Computed values

At the r2SCAN+rVV10 level, monoclinic Sn$_{5}$TeSe$_{5}$ in C2/m shows a bulk modulus B of 41 GPa.

At the r²SCAN level, rhombohedral ordered Zr$_{0.5}$Ti$_{0.5}$Mn$_{2}$ in R3m shows a bulk modulus B of 72 GPa.

At the r²SCAN level, tetragonal Pt$_{5}$ZnGe in P4/mmm shows a bulk modulus B of 215 GPa.

At the r²SCAN level, orthorhombic RhPtGa in Pnma shows a bulk modulus B of 220 GPa.

According to r2SCAN+U, MnSnWO6 in P-31c has a bulk modulus B of 125 GPa.

According to r2SCAN+rVV10, triclinic FeC$_{6}$H$_{2}$O$_{4}$N$_{2}$·2H$_{2}$O in P-1 has a bulk modulus B of 34 GPa.

At the r2SCAN+rVV10 level, cubic GeF$_{4}$ in I-43m shows a bulk modulus B of 14 GPa.

According to r²SCAN, monoclinic Sc$_{5}$HfAs$_{6}$ in C2/m has a bulk modulus B of 99 GPa.

According to r²SCAN, rhombohedral Y$_{3}$C in R-3m has a bulk modulus B of 52 GPa.

At the r²SCAN level, hexagonal ZrBe$_{2}$ in P6/mmm shows a bulk modulus B of 123 GPa.

At the r2SCAN+rVV10 level, monoclinic PdS$_{2}$ in C2/m shows a bulk modulus B of 48 GPa.

According to r2SCAN+rVV10, BaMgSnSb₂ in Cmc2₁ has a bulk modulus B of 34 GPa.